Q: What does DFT (r2SCAN) give for a Ba-for-In substitution (Ba_In) in wurtzite indium(III) nitride?
A: The distance from the Ba atom to its nearest neighbour, N (charge 0) is 2.49 Å and the displacement of the Ba atom from the lattice site (charge 0) is 0.27 Å.